| crystal | space group | system | method | remark | formation energy from the elements [eV per atom] |
|---|---|---|---|---|---|
| TlNaCl2 | P4/mmm | - | PBEsol | - | -1.3 |
| Ge9Si5 | R3m, No. 160 | - | PBEsol | - | 0.0 |
| ZrTiSi2 | Pm | - | PBE | doubtful: it includes the strain energy of another functional's geometry | -0.8 |
| TiSiO4 | P321 | - | PBEsol | - | -2.9 |
| spinel CuCo2Se4 | Fd-3m | - | LDA | - | -0.4 |
| BiCu2SbS4 | P21/m, No. 11 | - | r2SCAN+D3(BJ) | doubtful: it includes the strain energy of another functional's geometry | -0.4 |
| Cu3Au-type Au3Fe | - | - | PBEsol | not the ground state | 0.2 |
| SbBN2 | P-3m1, No. 164 | - | rev-vdW-DF2 | - | 0.4 |
| CrBe2O4 | Pbam, No. 55 | - | PBE+U | - | -2.5 |
| AlGaLu2O6 | R3, No. 146 | - | PBE | - | -2.9 |
| Ru9Nb2Ta | P4/mmm, No. 123 | - | optB88-vdW | doubtful: it includes the strain energy of another functional's geometry | -0.2 |
| ZnMgO2 | Cm, No. 8 | - | PBE | doubtful: it includes the strain energy of another functional's geometry | -2.0 |
| PbSrF4 | P4/nmm, No. 129 | - | rev-vdW-DF2 | - | -3.1 |
| CoFeB2 | Amm2, No. 38 | - | PBE | - | -0.4 |
| HfSnSiO6 | P2, No. 3 | - | PBE | doubtful: it includes the strain energy of another functional's geometry | -2.4 |
| SiGe | R-3m, No. 166 | - | PBEsol | - | 0.0 |
| Pd2TaScSi2 | R3m, No. 160 | - | r²SCAN | doubtful: it includes the strain energy of another functional's geometry | -0.6 |
| cubic InKRb2F6 | - | - | PBE+D3(BJ) | doubtful: it includes the strain energy of another functional's geometry | -2.8 |
| WTaTe4 | - | free-standing 2D crystal | LDA | doubtful: it includes the strain energy of another functional's geometry | -0.1 |
| GeSn2ZnO4 | P4/nmm, No. 129 | - | SevenNet-l3i5 (machine-learned potential) | doubtful: it includes the strain energy of another functional's geometry | -1.1 |
| BiNb6Sb | Pm-3, No. 200 | - | r²SCAN | - | -0.2 |
| In4PN3 | P-43m | - | PBE | - | 0.1 |
| Cd2AsBr | P3m1, No. 156 | - | PBEsol+D3(BJ) | doubtful: it includes the strain energy of another functional's geometry | -0.2 |
| Eu2Ni5C3 | P4/mbm | - | PBE+U | - | -0.1 |
| Be5S4Se | I-4m2, No. 119 | - | PBEsol | - | -1.0 |
| PtPd7Si4 | Pmm2 | - | SevenNet-0 (machine-learned potential) | - | -0.6 |
| NbPb2LaO6 | P4/mmm, No. 123 | - | r²SCAN | - | -2.1 |
| Mo3NbS8 | P-6m2, No. 187 | - | PET-MAD-S 1.6 (machine-learned potential) | doubtful: it includes the strain energy of another functional's geometry | -1.0 |
| SnSi5C4Ge2 | Pmm2, No. 25 | - | PET-OMat-S (machine-learned potential) | - | 0.3 |
| Pt3NiGe2Si2 | Pm | - | LDA | doubtful: it includes the strain energy of another functional's geometry | -0.6 |
| MnZnCl2Br2 | C2/m | - | rVV10 | - | -1.1 |
| TiSi3O8 | C222, No. 21 | - | r²SCAN | doubtful: it includes the strain energy of another functional's geometry | -2.9 |